| compound | space group | functional | result |
|---|---|---|---|
| CuGaCOCl4 | P-1 | r²SCAN+rVV10 | elastic constant (C44) 6.9 GPa; elastic constant (C55) 1.8 GPa; elastic constant (C66) 3.5 GPa; elastic constant (C14) -1.0 GPa; elastic constant (C15) 0.4 GPa; elastic constant (C16) -0.5 GPa |
| MnRhGe | Ima2 | DFT-r2SCAN | elastic constant (C11) 190 GPa; elastic constant (C12) 118 GPa; elastic constant (C13) 124 GPa; elastic constant (C22) 240 GPa; elastic constant (C23) 118 GPa; elastic constant (C33) 259 GPa |